Computed values

cubic strontium fluoride / HSE06 hybrid DFT / high-frequency dielectric constant ε_∞: 2.10 / refractive index (RI): 1.45 / birefringence: 0.000 / reflectance in the transparent region below the gap: 0.034 / optical polarizability: 3.11 Å³ per formula unit; vs measured: electronic permittivity 2.07 (fluorite), refractive index 1.44 (nominal over transparency range)
Sr3CoRuO6 [C2/c, No. 15] / r²SCAN+U and HSE06 / high-frequency dielectric constant ε_∞: 4.32 / phonon contribution to the static permittivity: 8.50 / refractive index (RI): 2.08 / birefringence: 0.189 / reflectance in the transparent region below the gap: 0.123 / optical polarizability: 18.7 Å³ per formula unit
YBiCu2O2Se2 [P4mm, No. 99] / r2SCAN meta-GGA / high-frequency dielectric constant ε_∞: 9.64 / phonon contribution to the static permittivity: 30.3 / refractive index (RI): 3.10 / birefringence: 0.217 / reflectance in the transparent region below the gap: 0.263 / optical polarizability: 23.8 Å³ per formula unit
Li2BaSiO4 [P63cm] / r2SCAN meta-GGA / high-frequency dielectric constant ε_∞: 2.92 / phonon contribution to the static permittivity: 9.42 / refractive index (RI): 1.71 / birefringence: 0.003 / reflectance in the transparent region below the gap: 0.068 / optical polarizability: 9.32 Å³ per formula unit
MgGe(SO4)3 [R3c, No. 161] / HSE06 hybrid DFT / high-frequency dielectric constant ε_∞: 2.45 / refractive index (RI): 1.56 / birefringence: 0.005 / reflectance in the transparent region below the gap: 0.048 / optical polarizability: 16.8 Å³ per formula unit
CsAgF3 [I4/mcm] / HSE06 hybrid DFT / high-frequency dielectric constant ε_∞: 3.56 / refractive index (RI): 1.89 / birefringence: 0.254 / reflectance in the transparent region below the gap: 0.094 / optical polarizability: 9.82 Å³ per formula unit
Ca2LaRuO6 [Pc, No. 7] / r²SCAN and HSE06 / high-frequency dielectric constant ε_∞: 4.67 / phonon contribution to the static permittivity: 16.5 / refractive index (RI): 2.16 / birefringence: 0.047 / reflectance in the transparent region below the gap: 0.135 / optical polarizability: 17.4 Å³ per formula unit
CaCoTeO5 [C2/c] / HSE06 hybrid DFT / high-frequency dielectric constant ε_∞: 3.58 / refractive index (RI): 1.89 / birefringence: 0.055 / reflectance in the transparent region below the gap: 0.095 / optical polarizability: 11.5 Å³ per formula unit
In2ZrF11 [Ibam, No. 72] / r²SCAN and HSE06 (remark: has imaginary modes) / high-frequency dielectric constant ε_∞: 2.57 / refractive index (RI): 1.60 / birefringence: 0.301 / reflectance in the transparent region below the gap: 0.054 / optical polarizability: 16.2 Å³ per formula unit / max. polar LO freq.: 631 1/cm
KNaTe [Pnma, No. 62] / r²SCAN and r²SCAN+rVV10 / high-frequency dielectric constant ε_∞: 4.00 / phonon contribution to the static permittivity: 3.71 / refractive index (RI): 2.00 / birefringence: 0.010 / reflectance in the transparent region below the gap: 0.111 / optical polarizability: 11.9 Å³ per formula unit
Bi2WO6 [C2/m] / HSE06 hybrid DFT / high-frequency dielectric constant ε_∞: 5.72 / refractive index (RI): 2.39 / birefringence: 0.148 / reflectance in the transparent region below the gap: 0.168 / optical polarizability: 18.2 Å³ per formula unit
IrSF [P3m1, No. 156] / HSE06 hybrid DFT / high-frequency dielectric constant ε_∞: 7.25 / refractive index (RI): 2.69 / birefringence: 1.050 / reflectance in the transparent region below the gap: 0.210 / optical polarizability: 7.36 Å³ per formula unit